1. GeBiTe3 (space group P-31m): PET-MAD-S 1.6+D3(BJ) (machine-learned potential) (remark: without LO-TO splitting) highest-frequency Γ mode without LO–TO splitting 280 cm⁻¹
2. LaPt4Zn2Al (space group R-3m, No. 166): PET-MAD-S 1.6 (machine-learned potential) (remark: without LO-TO splitting) highest-frequency Γ mode without LO–TO splitting 360 cm⁻¹
3. InGa3N2As2 (space group P3m1, No. 156): GGA-PBEsol (remark: without LO-TO splitting) highest-frequency Γ mode without LO–TO splitting 604 cm⁻¹
4. Nb3IrPt2 (space group P4/mmm, No. 123): PET-OMAD-S (machine-learned potential) (remark: without LO-TO splitting) highest-frequency Γ mode without LO–TO splitting 223 cm⁻¹
5. Sc4Au3Sn (space group R-3m): GGA-PBEsol (remark: without LO-TO splitting) highest-frequency Γ mode without LO–TO splitting 214 cm⁻¹
6. Mo2S3Te (space group P2/m, No. 10): rVV10 (remark: without LO-TO splitting) highest-frequency Γ mode without LO–TO splitting 417 cm⁻¹
7. Ta5Pd (space group Cmmm, No. 65): PET-MAD-S 1.6 (machine-learned potential) (remark: without LO-TO splitting) highest-frequency Γ mode without LO–TO splitting 169 cm⁻¹
8. MnZnF4 (space group P21/c, No. 14): GGA-PBEsol (remark: not the ground state; without LO-TO splitting) highest-frequency Γ mode without LO–TO splitting 481 cm⁻¹
9. Ti5WMn4 (space group P4/mmm): MACE-MPA-0 (machine-learned potential) (remark: without LO-TO splitting) highest-frequency Γ mode without LO–TO splitting 268 cm⁻¹
10. HfZr2Se2Te4 (space group Cm): rVV10 (remark: without LO-TO splitting) highest-frequency Γ mode without LO–TO splitting 215 cm⁻¹
11. YPt2Ge (space group P63/mmc, No. 194): PET-OMat-S (machine-learned potential) (remark: without LO-TO splitting) highest-frequency Γ mode without LO–TO splitting 173 cm⁻¹
12. IrAlO4 (space group Cmmm, No. 65): MACE-MPA-0 (machine-learned potential) (remark: without LO-TO splitting) highest-frequency Γ mode without LO–TO splitting 701 cm⁻¹
13. PbCdSnS3 (space group P3m1, No. 156): PET-OMat-S (machine-learned potential) (remark: without LO-TO splitting) highest-frequency Γ mode without LO–TO splitting 228 cm⁻¹
14. Sc4C2F (space group R-3m): GGA-PBEsol (remark: without LO-TO splitting) highest-frequency Γ mode without LO–TO splitting 536 cm⁻¹
15. BaIrPdO6 (space group P312, No. 149): MACE-MPA-0 (machine-learned potential) (remark: without LO-TO splitting) highest-frequency Γ mode without LO–TO splitting 607 cm⁻¹
16. BaSrBiF2 (space group I4mm, No. 107): DFT-LDA (remark: without LO-TO splitting) highest-frequency Γ mode without LO–TO splitting 297 cm⁻¹
17. Ba5AgZn4 (space group P4/mmm, No. 123): PET-OMat-S (machine-learned potential) (remark: without LO-TO splitting) highest-frequency Γ mode without LO–TO splitting 91 cm⁻¹
18. KIrS2 (space group R-3m, No. 166): GGA-PBEsol (remark: without LO-TO splitting) highest-frequency Γ mode without LO–TO splitting 343 cm⁻¹
19. Ru3Pt2Ni (space group P3m1, No. 156): r²SCAN (remark: without LO-TO splitting) highest-frequency Γ mode without LO–TO splitting 283 cm⁻¹
20. InGa4P2Sb3 (space group R3m): GGA-PBEsol (remark: without LO-TO splitting) highest-frequency Γ mode without LO–TO splitting 347 cm⁻¹
21. Ba2Au6ZnGa (space group R-3m): GGA-PBEsol (remark: without LO-TO splitting) highest-frequency Γ mode without LO–TO splitting 257 cm⁻¹
22. NbPt2Pd6 (space group C2/m): GGA-PBEsol (remark: without LO-TO splitting) highest-frequency Γ mode without LO–TO splitting 209 cm⁻¹
23. SrCaMgP2 (space group Cmc21, No. 36): GGA-PBEsol (remark: without LO-TO splitting) highest-frequency Γ mode without LO–TO splitting 349 cm⁻¹
24. CoPt3Ni3 (space group Imm2, No. 44): EAM (force field) (remark: without LO-TO splitting) highest-frequency Γ mode without LO–TO splitting 268 cm⁻¹
25. MgZrPd2 (space group P4/mmm, No. 123): PET-OMAD-S (machine-learned potential) (remark: without LO-TO splitting) highest-frequency Γ mode without LO–TO splitting 267 cm⁻¹
26. Mo3S2Se3Te (space group Cm, No. 8): PET-OMAD-S+D3(BJ) (machine-learned potential) (remark: without LO-TO splitting) highest-frequency Γ mode without LO–TO splitting 416 cm⁻¹
27. TaPt (space group Pmma): EAM (force field) (remark: without LO-TO splitting) highest-frequency Γ mode without LO–TO splitting 160 cm⁻¹
28. K2Pb2AsSb (space group P3m1, No. 156): GGA-PBEsol (remark: without LO-TO splitting) highest-frequency Γ mode without LO–TO splitting 168 cm⁻¹
29. Ti6In2O (space group Fm-3m, No. 225): SevenNet-l3i5 (machine-learned potential) (remark: without LO-TO splitting) highest-frequency Γ mode without LO–TO splitting 331 cm⁻¹
30. CrFe5Ni6 (space group C2/m, No. 12): GGA-PBEsol (remark: doubtful; without LO-TO splitting) highest-frequency Γ mode without LO–TO splitting 293 cm⁻¹
31. CoNi2 (space group Immm): MACE-MPA-0 (machine-learned potential) (remark: without LO-TO splitting) highest-frequency Γ mode without LO–TO splitting 240 cm⁻¹
32. CaS2O6 (space group R3, No. 146): SevenNet-l3i5+D3(BJ) (machine-learned potential) (remark: without LO-TO splitting) highest-frequency Γ mode without LO–TO splitting 1142 cm⁻¹